Simulation summary

According to r2SCAN meta-GGA, Ir5Sc2GeB2 (P4/mbm, No. 127) has a shear modulus G of 122 GPa and an E-modulus of 315 GPa.